{"compound": "bare m-HfO2(-111) surface", "system": "C atom (bonded to O and W; one of 5 alike) of intact adsorbed W(CO)6, adsorbed at a surface density of 0.76 × 10¹⁴ per cm²", "method": "r2SCAN+rVV10", "bond length d(C-O) [Å]": 1.14, "bond length d(C-W) [Å]": 2.10, "vertical offset Δz from the highest non-H atom of the pre-adsorption surface [Å]": 4.1}
{"compound": "clean Al(111)", "system": "C atom (in C4O4W; bonded to O and W; one of 4 alike) of the adsorbed product of the step W(CO)5* → W(CO)4* + CO* (earlier: W(CO)6 dissociates at its bond to CO), adsorbed at a surface density of 0.91 × 10¹⁴ per cm²", "method": "r2SCAN+rVV10", "remark": "the product may have lower forms", "bond length d(C-O) [Å]": 1.15, "bond length d(C-W) [Å]": 2.00, "vertical offset Δz from the highest non-H atom of the pre-adsorption surface [Å]": 3.4}